crystal & symmetry & case & theory & remark & result \\
\hline
PaHS$_{2}$ & No. 160 & - & r2SCAN+rVV10 & - & closest Pa–H contact distance 2.19 Å; closest Pa–S contact distance 2.73 Å \\
β-GeS$_{2}$ & No. 14 & substitutional Ga on the Ge site, 4e site (0.17, 0.69, 0.78) & r2SCAN+rVV10 with HSE06 band edges & - & (0/−) charge transition level above the VBM 1.02 eV; (0/−) charge transition level below the CBM 2.45 eV \\
baddeleyite-type HfO$_{2}$ & - & complex formed by substitutional C on the O site and substitutional Ti on the Hf site & HSE06 hybrid DFT & C_O–Ti_Hf(+6) may not be converged & μ$_{spin}$(q = +6) 0 Bohr magnetons \\
Ba$_{3}$SrMo$_{4}$O$_{16}$ (barium strontium molybdenum oxide) & No. 1 & (001) facet, terminated by Ba over O and O, from the bulk band edges & r2SCAN meta-GGA & - & EA 1.4 eV \\